HSE run on CrIr(101) surface in P4/mmm, 8.6 Å thin film (remark: doubtful: it includes the strain energy of another functional's geometry) finished: surface energy per unit area = 2.7 J/m²